Computed values

The mean line of the regular Ge atoms inside the Ge in a stack of GeO2/Ge(111) was studied in PBEsol ΔSCF on HSE06 geometries (remark: one small model of the interface), where its difference of the Ge 2p binding energy from that of gaseous GeH4 (the solid's counted from the valence band maximum of Ge, and the gas's from the vacuum level) equals -7.20 eV.